silver platinum fluoride (AgPtF<sub>6</sub>) in P-1 by r²SCAN+rVV10 => density ρ 6.59 g cm⁻³, energy above the lowest-energy combination of other phases -71 meV atom⁻¹, atomization energy per atom 3.31 eV atom⁻¹